Simulation summary

amorphous oxide of In and Ga in the atomic ratio 1:1, O atom (bonded to 1 In and 2 Ga; 3.35 Å from the defect) at interstitial H (charge +1; as a hydroxyl; nearest metals Ga at 2.3 Å, Ga at 2.4 Å, Ga at 2.7 Å, Ga at 2.8 Å and In at 2.9 Å) by DFT (r2SCAN) (remark: such values missed their lab check; a learned potential made the glass) -> quadrupole coupling C_Q of ¹⁷O 5.44 MHz, field-gradient asymmetry η 0.44
reaction Ru(Me-amd)2(CO)2* → Ru(Me-amd)2(CO)* + CO* on Ru(0001) precovered with 5.7 NH per nm², 1.59 nm² cell, Me-amd: N,N'-dimethylacetamidinate by optB88-vdW//rev-vdW-DF2 (remark: the same calculation in rev-vdW-DF2 missed its lab check on clean surfaces' barriers; the clean surface was searched harder than the layer; it binds differently on the clean surface) -> energy of the transition state less that on the clean surface, both relative to the gas 1.32 eV
the reaction Ir(EtCp)(CO)2* → Ir(cyclo[C(CHCH3)CHCHCHCH])(CO)2* + H* on Ir(111) precovered with 1.9 (EtCp) per nm², 1.61 nm² cell by harmonic transition-state theory on r2SCAN+rVV10//rev-vdW-DF2 (remark: the same calculation in rev-vdW-DF2 missed its lab check on clean surfaces' barriers; may be too fast, as any rise to the separated fragments isn't counted) -> log10 of the reaction probability per collision from the gas (300 °C, if the layer doesn't block it) 0.0
β-Ga2O3 [C2/m], Li on Ga's site next to a vacancy of O, charge +1, spin 1/2, on the Ga site with 4 O at a mean 1.84 Å and the O site with 3 Ga at a mean 1.91 Å, about C1 symmetry, nucleus: Ga with 6 O at 1.92 to 2.07 Å, 2.03 Å from the atom with the most spin by DD-PBE0 on HSE06 geometries -> quadrupole coupling eQVzz/h of ⁶⁹Ga -11.0 MHz, net spin on the atom (in its Voronoi cell) -0.006 electrons
diamond(111) fully terminated by F, one per top-layer C atom, etch step (*C)3CF + F(g) → (*C)2CF2 + *C• (F• breaking the C-C back bond), surface area of 0.88 nm² per cell by transition-state theory on HSE06-D3(BJ)//r2SCAN+rVV10 (remark: this method missed its lab check on barriers; semilocal DFT tends to lower or remove radicals' barriers) -> log10 of the rate of crossing the barrier in s⁻¹ (from the gas at 1 Torr, per free site, 25 °C) -98.9, log10 of the rate of crossing the barrier in s⁻¹ (from the gas at 1 Torr, per free site, 250 °C) -54.7, log10 of the rate of crossing the barrier in s⁻¹ (from the gas at 1 Torr, per free site, 600 °C) -31.2
amorphous Zr2Al2O7, reaction Zr-O + NH3 → Zr-NH2 + H-O of one molecule with one Zr-O bond, at one 2.17 Å bond picked for a low transition state, with the attacked Zr bonded to 7 O, and the leaving O to 1 Al and 2 Zr at angles of 99° and 138° to the bond by rev-vdW-DF2 on r2SCAN+rVV10 geometries (remark: barely checked against measurements; a learned potential made the glass; probably about 0.2 eV too low, to judge by coupled cluster on molecules; the search is unsure in glasses with a metal; the attacked bond doesn't fully break) -> transition-state energy (relative to the free gas and the empty glass) 1.26 eV, activation barrier (from the molecule's lowest state beside the bond) 1.27 eV
cubic Y2O3 [Ia-3], Si on Y's site next to a vacancy of O, charge +1, on the Y site with 6 O at 2.25 to 2.33 Å, atom: O with 1 Si at 1.73 Å and 3 Y at 2.37 to 2.51 Å, 1.7 Å from the defect by HSE06 ΔSCF on r2SCAN geometries (remark: such values missed their lab check) -> core-level O 1s binding-energy shift (relative to the perfect crystal) 0.94 eV
Ba-alloyed RP Sr5Ti4O13 (1 Sr → Ba per 2 f.u.), stress-free, space group Amm2 by r2SCAN+rVV10 (remark: not checked against measurements; its symmetry isn't settled) -> effective coordination number of Ba 12.0, largest displacement of Ba from its ideal site 0.00 Å, mean bond length of Ti 1.955 Å, shortest bond of Ti 1.934 Å, effective coordination number of Ti 6, largest displacement of Ti from its ideal site 0.09 Å
NO on unpassivated In0.5Ga0.5As(110), undissociated, 0.69 molecules/nm² by r2SCAN+rVV10 (remark: this method missed its lab check; the alloy is an ordered stand-in; a bond of the surface opens) -> adsorption energy (negative if bound) -0.51 eV
uncovered (111) face of copper, Bi atom (bonded to 3 Cu of the surface) of reacted BiCl3 (split into Bi (on Cu) and 3 × Cl (on Cu)), at a coverage of 1.14/nm² by r2SCAN ΔSCF on r2SCAN+rVV10 geometries (remark: its lab check passed, but had no case like this; its calibration, in a metal, may not carry over; other products may be lower) -> core-level Bi 4f7/2 binding energy (from the Fermi level, calibrated to one measured line) 156.23 eV
prereaction complex for gas-phase formation of RhH(SiCl3)Cl(PF3) from RhCl(PF3) and SiHCl3 by oxidative addition (OA), S = 1 by PBE0-D3(BJ)//ωB97X-D3(BJ) (remark: not checked against measurements) -> enthalpy at 298 K relative to the separated reactants -43.7 kJ/mol
CH2CCHCCH2 adsorbed on Al/Cu-terminated η2-CuAl(001) (axes b < c < a) by rev-vdW-DF2 -> net Bader charge on the adsorbate -2.36 e, work function change on adsorption (one adsorbate per 1.23 nm²) 0.09 eV, highest harmonic wavenumber of the adsorbate 2995 cm-1
amorphous oxide of Ga and Zn in the atomic ratio 2:1, O atom (bonded to 3 Ga; 3.14 Å from the defect) at interstitial H (charge -1; as a hydroxyl; nearest metals Ga at 2.3 Å, Zn at 2.4 Å, Ga at 2.5 Å, Ga at 2.5 Å and Zn at 2.7 Å) by HSE06 on r2SCAN geometries (remark: such values missed their lab check; a learned potential made the glass; metals trap two of the electrons; includes a lasting rearrangement of the glass) -> quadrupole coupling C_Q of ¹⁷O 5.63 MHz
(101)-oriented alpha-cristobalite SiO2 with 4.9 Q3 Si-OH surface sites per nm², band of the O-H stretch of weakly hydrogen-bonded OH bonded to Si (the lower in wavenumber of 2 such; 4 modes per cell), in-plane cell area of 1.6 nm² by DFT-PBEsol (remark: not checked against measurements; rough, from few k-points) -> infrared intensity (per cell, summed over both in-plane directions) 2100 km/mol
Ge(111), with one H on each top Ge atom, etch step (*Ge)SiH2F → *GeF + SiH2(g) (SiH2 leaving), 1.25 nm² cell by HSE06-D3(BJ)//r2SCAN+rVV10 (remark: r2SCAN+rVV10 missed its lab check on desorption; other bonds change too) -> reaction energy (to the separated products) 3.88 eV
wurtzite Al0.67Sc0.33N(0001) capacitor with short-circuited W(110) electrodes, 8 cation planes thick, ordered alloy with zigzag chains of the rarer cation, bcc W strained to fit the film, abrupt single-domain model, with 1/3 N removed for each outermost cation at its top interface, polarized away from the top interface, at the interface that the polarization points toward by r2SCAN+rVV10 (remark: not checked against measurements) -> areal density of contacts from the film's N to the electrode's W 1.2 per nm², shortest length of contacts from the film's N to the electrode's W 2.73 Å, mean length of contacts from the film's N to the electrode's W 2.73 Å, areal density of contacts from the film's Al to the electrode's W 20.5 per nm², shortest length of contacts from the film's Al to the electrode's W 2.75 Å, mean length of contacts from the film's Al to the electrode's W 3.06 Å